Simulation summary

DFT (PBEsol) run on cubic ZnS, strained +3% in shear between [110] and [001] finished: mean nearest-neighbour distance = 2.312 Å, shortest Zn–neighbor distance in the first coordination shell = 2.312 Å, distance from Zn to its farthest first-shell neighbor = 2.330 Å
DFT-LDA run on AgLiBeS2 (space group I-4m2) finished: volume = 14 A^3/atom
r2SCAN meta-GGA run on GaAl3O6 (space group R3), -1.2% biaxial strain in the (0001) plane (remark: doubtful) finished: directional harmonic mean hole mass ⟨1/mh*⟩⁻¹ = 1.824 m_0
DFT (PBEsol) run on KTiPCl (space group R3m), at the lattice parameters of KTiPBr finished: electronic density of states near the Fermi level (within about 0.2 eV) = 0.516 states/eV per atom, ⟨vF⟩ = 0.903 10⁵ m/s, spin polarization ratio near the Fermi energy = 95.61 %, largest local magnetic moment (spin contribution) = 0.788 μB
DFT (PBEsol) run on Pt2CuAl (space group P4/mmm) (remark: doubtful: it includes the strain energy of another functional's geometry) finished: formation energy per atom = -0.7 eV per atom
DFT (PBEsol) run on ordered SnSe0.25Te0.75 (space group C2/m) finished: formation energy per atom = -0.3 eV per atom
HSE06 hybrid DFT run on tetragonal BaTiO3 (space group P4mm), +3% equibiaxial strain in (110) finished: calculated band-gap energy = 3.2 eV [lab value: BaTiO3 (P4mm): band gap = 3.3 eV (n-type)]
DFT-LDA run on ordered Ge0.75Si0.25 (space group C2/m) finished: unit-cell parameter a = 13.04 Å, b = 3.933 Å, length of lattice vector c = 6.806 Å, theoretical density = 4.754 g/cm^3, mean nearest-neighbour distance = 2.391 Å, angle β between the conventional lattice vectors a and c = 100.1 °